Calculated properties

Hf(NMe2)4 adsorbed on 4H-SiC(000-1), with one H on each top C atom, coverage 1.02 per nm², intact by r²SCAN+rVV10 -> closest nonbonded contact between adsorbate C and surface H 2.63 Å, largest Δd(Hf-N) on adsorption 0.012 Å